Formula  System  Theory  Remark  Defect segregation energy with respect to bulk MoSi2 (negative = bound) [eV]
diffusion of the interstitial F along the (112)[1-10] symmetric tilt grain boundary in C11b MoSi2  -  RPBE  not checked against measurements; some host atoms leave their sites in the lowest form; not relaxed in its magnetic state  -3.01
diffusion of the Mo self-interstitial along the coincidence interface of tetragonal MoSi2(110) with N-terminated wurtzite AlN(000-1)  lattices matched 4:9 by surface cells, in-plane rotation 0.1°, AlN lattice strained to fit by -2.8% and -3.1%  r2SCAN  this method missed its lab check; an idealized interface; the defect's lowest form includes an antisite, and might come apart  -7.13